DFT results

r2SCAN+rVV10 run on Pb₂SbTe₂ in R3̄m finished: heat of formation = -0.3 eV per atom
DFT (r2SCAN) run on Mn₂GeN₃ in Cmc2₁ finished: heat of formation = -0.4 eV per atom